DFT results

According to PBEsol, Cu on Si's site in Ni2Si (Pnma) (remark: not checked against measurements) has a formation energy relative to that of Cu's most stable site (extreme Ni-rich limit, where a native defect costs no energy) of 0.00 eV, a formation energy relative to that of Cu's most stable site (extreme Si-rich limit, where a native defect costs no energy) of 2.28 eV and a formation energy relative to that of Cu's most stable site (chemical potentials midway between their two extremes) of 0.65 eV.
According to PBEsol, the point defect Cu_Rh in RhSi (Pnma) (remark: not checked against measurements) has a formation energy relative to that of Cu's most stable site (extreme Rh-rich limit, where a native defect costs no energy) of 2.49 eV, a formation energy relative to that of Cu's most stable site (extreme Si-rich limit, where a native defect costs no energy) of 0.00 eV and a formation energy relative to that of Cu's most stable site (chemical potentials midway between their two extremes) of 0.00 eV.
At the PBEsol level, the point defect Cu_V in VSi2 (P6_222) (remark: not checked against measurements) shows a formation energy relative to that of Cu's most stable site (extreme V-rich limit, where a native defect costs no energy) of 2.79 eV, a formation energy relative to that of Cu's most stable site (extreme Si-rich limit, where a native defect costs no energy) of 0.00 eV and a formation energy relative to that of Cu's most stable site (chemical potentials midway between their two extremes) of 0.13 eV.
At the r2SCAN level, the point defect Cu_Si in MoSi2 (I4/mmm) (remark: not checked against measurements) shows a formation energy relative to that of Cu's most stable site (extreme Mo-rich limit, where a native defect costs no energy) of 0.00 eV, a formation energy relative to that of Cu's most stable site (extreme Si-rich limit, where a native defect costs no energy) of 3.24 eV and a formation energy relative to that of Cu's most stable site (chemical potentials midway between their two extremes) of 0.00 eV.
At the r2SCAN level, the point defect Cu_Si in Mo3Si (Pm-3n) (remark: not checked against measurements) shows a formation energy relative to that of Cu's most stable site (extreme Mo-rich limit, where a native defect costs no energy) of 0.00 eV, a formation energy relative to that of Cu's most stable site (extreme Si-rich limit, where a native defect costs no energy) of 0.95 eV and a formation energy relative to that of Cu's most stable site (chemical potentials midway between their two extremes) of 0.00 eV.
According to RPBE, Cu on Nb's site in NbSi2 (P6222) (remark: not checked against measurements) has a formation energy relative to that of Cu's most stable site (extreme Nb-rich limit, where a native defect costs no energy) of 4.04 eV, a formation energy relative to that of Cu's most stable site (extreme Si-rich limit, where a native defect costs no energy) of 0.00 eV and a formation energy relative to that of Cu's most stable site (chemical potentials midway between their two extremes) of 0.89 eV.
At the RPBE level, the point defect Cu_Ti in Al3Ti (I4/mmm) (TiAl3 prototype, Pearson symbol tI8) (remark: not checked against measurements) shows a formation energy relative to that of Cu's most stable site (extreme Al-rich limit, where a native defect costs no energy) of 0.00 eV, a formation energy relative to that of Cu's most stable site (extreme Ti-rich limit, where a native defect costs no energy) of 1.43 eV and a formation energy relative to that of Cu's most stable site (chemical potentials midway between their two extremes) of 0.23 eV.
At the PBEsol level, the point defect Cu_Ni in NiSi (Pnma) (remark: not checked against measurements) shows a formation energy relative to that of Cu's most stable site (extreme Ni-rich limit, where a native defect costs no energy) of 1.55 eV, a formation energy relative to that of Cu's most stable site (extreme Si-rich limit, where a native defect costs no energy) of 0.00 eV and a formation energy relative to that of Cu's most stable site (chemical potentials midway between their two extremes) of 0.00 eV.